First-principles data

ωB97M-V//ωB97X-D3(BJ) run on the gas-phase oxidative addition Ru(acac)2(CO) + N2H4 → Ru(acac)2(NH2)2(CO), acac: acetylacetonate (remark: this method missed its lab check on activation energies; spin-contaminated) finished: relative enthalpy ΔH of the singlet TS in step 1 of 2 at 298 K (separated reactants as zero) = 7.5 kJ/mol
HSE06 hybrid DFT run on diamond-cubic Ge (Fd-3m), Mg on Ge's site, at the measured lattice, charge -1, spin 1/2, about Cs symmetry, nucleus: Ge with 4 Ge at 2.42 to 2.45 Å, 2.42 Å from the atom with the most spin (remark: not fully relaxed; probably depends on the cell's size; sensitive to the k-mesh; the isotropic part lacks core polarization) finished: ⁷³Ge Fermi contact hyperfine interaction = 2.60 MHz, ⁷³Ge anisotropic hf coupling A_aniso (A∥ = A_iso + 2A_aniso) = -0.95 MHz
harmonic transition-state theory on optB88-vdW//rev-vdW-DF2 run on the reaction Rh(acac)(cod)* → Rh(CH3C(O)CHC(CH2)O)(cod)* + H* on Rh(111) precovered with 5.1 O per nm², 1.57 nm² cell, acac: acetylacetonate, cod: 1,5-cyclooctadiene (remark: the same calculation in rev-vdW-DF2 missed its lab check on clean surfaces' barriers; any barrier to entering the layer is left out; may be too fast, as any rise to the separated fragments isn't counted) finished: decadic logarithm of the reactive sticking coefficient at 300 °C in the absence of blocking by the layer = 0.0
HSE06 (partly with r²SCAN force constants) + T-matrix and Boltzmann transport run on cubic boron nitride (BN) (#216), Zr substitutional on B (Zr_B), neutral charge state, 1 unpaired electron, defect concentration 1 × 10²⁰ cm⁻³ (remark: the same calculation in r2SCAN missed its lab check; leaves out scattering by the defect's spin or reorientation; from a small supercell, whose images affect the defect strongly; the force constants are rough) finished: decrease in the lattice contribution to the thermal conductivity at 300 K = 70 %, extra thermal resistivity at T = 300 K = 2.6 m K/kW
RPBE//rev-vdW-DF2 run on reaction O2* → 2 O* on Si-terminated Mo3Si(110) precovered with 17.0 O per nm², in-plane cell area 1.35 nm² (remark: the surface itself rearranges; the layer rearranges into a lower form than its reference; an adsorbed state may be short-lived; it may split as it lands; the layer has a lower arrangement that the search missed; counts from the reactant's rearranged layer; the search may have missed a lower arrangement of the layer; may include a further rebuilding of the surface) finished: reaction barrier measured from the adsorbed reactant = 0.62 eV
RPBE at r²SCAN's lattice run on zinc-blende InP (F-43m), N on P's site next to O on P's site, charge -1, C1 but nearly Cs symmetry, local vibrational mode: the highest of 5, mainly a stretch of In-N finished: harmonic vibrational frequency (64-site supercell, single k-point) = 456 cm⁻¹
r²SCAN+rVV10 run on monoclinic ZrO2 of space group P21/c doped with Y at a 3.12% cation-site fraction and Cl at a 1.56% anion-site fraction, fully relaxed, single Zr31YO63Cl SQS (remark: not checked against measurements) finished: energy difference from the polar Pca2_1 phase, E − E(Pca2_1) = -38.7 meV per formula unit
rev-vdW-DF2 run on Ir(MeCp) adsorbed on Ir(111) precovered with 3.7 N per nm², in-plane cell area 1.61 nm² finished: shortest adsorbate-surface Ir-Ir bond length = 2.69 Å, longest Ir–C bond in the adsorbed species = 2.24 Å, longest C-C bond length in the adsorbate = 1.49 Å
r²SCAN+rVV10 run on Ni (100) surface, no adsorbates, etch step SF6(g) → 2 F (each on 2 Ni) + SF4 (on 2 Ni), where the SF4 is held only through its F, with no bond from its S to the surface (SF6 breaking its S-F bond), surface area of 0.96 nm² per cell finished: fluorine-sulfur distance in the transition-state geometry, for the bond that breaks = 1.73 Å, lower bound on the imaginary frequency of the transition state = 432 cm⁻¹
binary-encounter-Bethe (BEB) theory on G0W0 levels//ωB97X-D3(BJ) run on gaseous HfF3(NH2), name: amidotrifluorohafnium (remark: not checked against measurements) finished: σ_ion (total, electron impact, 12 eV) = 0.123 Å², σ_ion (total, electron impact, 15 eV) = 0.467 Å², σ_ion (total, electron impact, 20 eV) = 2.28 Å², σ_ion (total, electron impact, 30 eV) = 5.28 Å², σ_ion (total, electron impact, 50 eV) = 8.29 Å², σ_ion (total, electron impact, 70 eV) = 9.49 Å²
HSE06 hybrid DFT run on aluminum nitride (AlN), Ca–Mg complex (Ca_Al–Mg_Al), charge +1, spin 3/2, about Cs symmetry, nucleus: N with 3 Al at 1.90 to 1.95 Å and 1 Ca at 2.23 Å, 3.76 Å from the atom with the most spin, mean of 2 alike (remark: a state with opposed spins is lower; the ground state is unsure) finished: integrated p spin density inside the atomic PAW sphere = 0.490 electrons
r2SCAN meta-GGA run on 3C-SiC (F-43m) with S on 3.12% of the C sites (1.5×10²¹ cm⁻³), periodic array of neutral dopants, at the undoped r2SCAN lattice, no spin-orbit coupling (remark: the same calculation in HSE06 missed its lab check) finished: calculated ΔE_g on doping (host-like band edges) = -0.068 eV